DFT results

Formula, Space group, System, Theory, Mean distance from Mn to its 16 nearest neighbours [Å]
orthorhombic MnNbCo4, Pmma, "m/n superlattice, m = 2, n = 2", DFT-r2SCAN, 2.795